| Compound | Space group | Case | Theory | Thickness for OD 3 at 193 nm [nm] | Refractive index n of the film at 193 nm | Extinction coefficient κ of the film at a wavelength of 193 nm |
|---|---|---|---|---|---|---|
| tetragonal Sr2Cu3O4Cl2 | No. 139 | gap: own | r²SCAN, with independent particles | 182 | 1.97 | 0.58 |
| monoclinic Cu2HgSnTe2Se2 | No. 5 | gap: HSE06 | r²SCAN+rVV10, with independent particles | 55 | 1.81 | 1.95 |
| orthorhombic intermetallic Sr3Pt3Zn | No. 63 | gap: HSE06 | r²SCAN, with independent particles | 84 | 1.17 | 1.32 |
| tetragonal intermetallic SrZnBi2 | No. 139 | gap: HSE06 | r²SCAN, with independent particles | 61 | 0.81 | 1.88 |
| monoclinic Y2ScTe4 (yttrium scandium telluride) | No. 12 | gap: HSE06 | PBEsol, with independent particles | 50 | 1.70 | 2.14 |
| Sc3GaO | Pm-3m | gap: HSE06 | r²SCAN, with independent particles | 53 | 0.94 | 2.12 |
| tetragonal intermetallic YHf2Ru3 | No. 123 | gap: HSE06 | PBEsol, with independent particles | 37 | 1.88 | 2.82 |
| orthorhombic TiW2Si6 (titanium tungsten silicide) | No. 21 | gap: HSE06 | r²SCAN, with independent particles | 28 | 2.37 | 3.58 |
| orthorhombic intermetallic Er2NiIn2Sn4 | No. 65 | gap: HSE06 | r²SCAN+rVV10, with independent particles | 50 | 1.01 | 2.26 |
| BaMg4Si3 | P4/mmm | gap: HSE06 | r²SCAN, with independent particles | 59 | 0.66 | 1.96 |
| Y5Sn3 | P63/mcm | gap: HSE06 | r²SCAN, with independent particles | 48 | 1.29 | 2.31 |
| Hf3AlC2 MAX phase | No. 194 | gap: HSE06 | r²SCAN, with independent particles | 58 | 1.82 | 1.86 |
| tetragonal CaPd2Ge2 (calcium palladium germanide) | No. 139 | gap: HSE06 | r²SCAN, with independent particles | 66 | 1.44 | 1.65 |
| YAuSi | P63mc | gap: HSE06 | PBEsol, with independent particles | 52 | 1.33 | 2.11 |
| hexagonal intermetallic Ta2PdAl3 | No. 194 | gap: HSE06 | PBEsol, with independent particles | 40 | 1.99 | 2.63 |
| Ta3Ni7 | P-1 | gap: HSE06 | r²SCAN+rVV10, with independent particles | 43 | 1.26 | 2.55 |